gaseous In(OEt), name: ethoxoindium
functional: binary-encounter-Bethe (BEB) theory on Hartree-Fock orbitals with an ωB97M-V threshold
remark: not checked against measurements
total electron-impact ionization cross section Q_ion(70 eV): 11.1 Å²
total electron-impact ionization cross section Q_ion(100 eV): 11.0 Å²
total electron-impact ionization cross section Q_ion(200 eV): 9.05 Å²
total electron-impact ionization cross section Q_ion(500 eV): 5.53 Å²
total electron-impact ionization cross section Q_ion(1000 eV): 3.42 Å²

SiClF2_ad → SiClF_ad + F_ad on δ-Ni2Si (100) (Ni-terminated, axes b < a < c)
functional: harmonic transition-state theory on RPBE//rev-vdW-DF2
base-10 logarithm of the forward reaction rate constant in s⁻¹ at 200 °C: 0.4
base-10 logarithm of the forward reaction rate constant in s⁻¹ at 300 °C: 2.5
base-10 logarithm of the forward reaction rate constant in s⁻¹ at 400 °C: 4.0
lg(k_rev/s⁻¹) at 300 °C, site-normalised, unit coverages: 9.3

(2×1) phase of Cl-covered Si(001), reaction SiH4(g) + Cl* → H* + SiH3Cl(g) (exchange with a surface group; the two bonds swap partners) at a surface Ge atom next to Si, 2.36 nm² supercell
functional: ωB97M-V//r2SCAN+rVV10
remark: not checked against measurements; includes a rearrangement after desorption; other bonds change too
desorption energy of the gaseous product: 0.05 eV

gaseous CaF2, name: calcium difluoride
functional: ωB97M-V without VV10//ωB97X-D3(BJ)
remark: not checked against measurements
rotationally averaged electronic polarisability in the static limit: 3.30 Å³

oxygen interstitial (O_i) in amorphous In-Zn oxide with In:Zn = 1:1, at a site where it rests at charge 0 as a peroxide ion, with O bonded to Zn at 1.99 Å, Zn at 2.16 Å, In at 2.21 Å, and O bonded to Zn at 2.12 Å, Zn at 2.19 Å, In at 2.30 Å
functional: HSE
remark: a learned potential made the glass; not checked against measurements, and a related check on crystals missed; the RPA puts such levels lower in energy; one site in one model
transition level (-2/0) below Ec: 0.54 eV

5-layer stack of GaSe in AbbA BccB CaaC AbbA BccB stacking, registry given bottom first, anions in caps
functional: LDA
remark: not checked against measurements
interlayer spacing between layers 1 and 2 from the bottom (nearest atomic planes): 3.096 Å
interlayer spacing between layers 2 and 3 from the bottom (nearest atomic planes): 3.095 Å
interlayer spacing between layers 3 and 4 from the bottom (nearest atomic planes): 3.096 Å
interlayer spacing between layers 4 and 5 from the bottom (nearest atomic planes): 3.096 Å

clean (110)-oriented NiAl surface, Si atom (bonded to H and Cl, and to 2 Ni of the surface) of intact adsorbed SiH3Cl, surface coverage 1.08 nm⁻²
functional: PBEsol ΔSCF on r2SCAN+rVV10 geometries
remark: its lab check passed, but had no case like this; partly dissociated, with a bond stretched by over 18%; at best metastable, as a reacted form is lower
Fermi-referenced Si 2p3/2 XPS binding energy calibrated to a single measured peak: 100.77 eV

InGaZnO4 with an amorphous structure, Zn atom (neighbours O at 1.86, 1.88 and 1.98 Å; nearest metal Zn at 2.89 Å; 2.18 Å from the defect) at an O vacancy (charge +1; the missing O was bonded to 2 In, 1 Ga and 1 Zn; nearest metals Zn at 2.2 Å, In at 2.2 Å, In at 2.4 Å, Ga at 2.8 Å and Zn at 3.2 Å)
functional: HSE06 on r2SCAN geometries
remark: not checked against measurements; a learned potential made the glass; it may ionize in a larger cell; the isotropic part lacks core polarization; this form is never the stable one in HSE06
a_iso(⁶⁷Zn): 37.2 MHz
smallest-magnitude principal value of the ⁶⁷Zn hyperfine tensor: 33.1 MHz
intermediate-magnitude principal value of the ⁶⁷Zn hyperfine tensor: 35.5 MHz
⁶⁷Zn hyperfine coupling Azz (largest-magnitude principal value): 43.0 MHz

ZnO (P63mc) at a doping level of 1.2×10²¹ cm⁻³ (2.78% substitution of Zn by Ge), periodic charge-neutral doping, pristine r2SCAN lattice constants, SOC not included
functional: HSE06 on r2SCAN geometries
remark: this method missed its lab check
calculated dopant-induced band-gap change ΔEg between host-derived band edges: -0.363 eV

the reaction cyclo[C(C)CHCHC(CC)CHCH]* → cyclo[C(C)CCHC(CC)CHCH]* + H* on Ru(0001)
functional: rev-vdW-DF2
remark: this method missed its lab check
activation energy from the adsorbed reactant: 0.99 eV

CCCHCCF adsorbed on Al-terminated θ-CuAl2(001)
functional: optB88-vdW//rev-vdW-DF2
remark: the same calculation in rev-vdW-DF2 missed its lab check
formation energy relative to CH4(g), HF(g) and H2(g): 7.47 eV

baddeleyite (ZrO2), F_O-H_i complex, charge +1, spin 1/2, on the O site with 3 Zr at a mean 2.09 Å, about C1 symmetry, nucleus: Zr with 7 O at 2.05 to 2.25 Å, 3.34 Å from the atom with the most spin
functional: DD-PBE0 on HSE06 geometries
remark: hardly checked against measurements for such a metal; this charge is never the stable one; much of the isotropic part may be the PAW potential's error; the isotropic part is numerically unsure by about 3 MHz; the orbital term is left out, and may be large; the isotropic part lacks core polarization
⁹¹Zr Fermi contact term A_iso: -7.62 MHz

non-crystalline In–Ga–Zn oxide with [In]:[Ga]:[Zn] = 2:1:2, O atom (bonded to 2 In, 1 Ga and 1 Zn; 2.92 Å from the defect) at interstitial H (charge -1; as H on metal; nearest metals Zn at 1.8 Å, In at 1.9 Å, Zn at 2.4 Å, In at 3.3 Å and Zn at 3.4 Å)
functional: r²SCAN
remark: not checked against measurements; a learned potential made the glass; usually not the lowest form at this charge; without the cell's charged background, about 0.2 eV higher per unit of positive charge; with the core hole its sign may differ
initial-state oxygen 1s core-electron binding energy minus its mean value in the film without defects: -0.29 eV
change in the atom's initial-state O 1s binding energy on introducing the defect: -0.24 eV

(0001) surface of β-Si3N4 with NH2 and NH coverages of 6.0 and 6.0 nm⁻², C atom (in C8H8O2Ru; bonded to H, 2 C and Ru; C-C 1.43 to 1.51 Å, C-Ru 2.23 Å; one of 2 alike) of the adsorbed product of the step Ru(chd)(CO)3 → Ru(chd)(CO)2* + CO (chd = 1,3-cyclohexadiene), surface coverage 0.67 nm⁻²
functional: r2SCAN ΔSCF on r2SCAN+rVV10 geometries
remark: its lab check passed, but had no case like this; the product may have lower forms
C 1s BE (vs. E_vac of the adsorbate-free surface, one-point calibration to experiment): 287.98 eV

gaseous Ti(tBu)Cl3, name: (tert-butyl)trichlorotitanium
functional: ωB97X-D3(BJ)
central atom–ligand distance d(Ti–C): 2.022 Å
central atom–ligand distance d(Ti–Cl): 2.189 Å
angle between the Ti–C and Ti–Cl bonds: 106 deg
Cl–Ti–Cl interatomic angle: 113 deg

tetragonal (P42/nmc) Hf0.5Zr0.5O2 with Er on 6.25% of the cation sites and compensating vacancies on 1.56% of the O sites, clamped to the polar phase's (001) plane at -2% biaxial strain, in its own lowest orientation, one quasi-random Hf15Zr15Er2O63 cell
functional: r2SCAN+rVV10
remark: this method missed its lab check
tr(ε^S)/3 (static, relative): 36.0
ε⊥ at constant strain (4-fold axis in-plane): 45.0
lowest principal static κ at fixed strain: 20.5
middle principal static relative permittivity at fixed strain: 41.5
highest principal component of the static clamped-strain permittivity: 46.2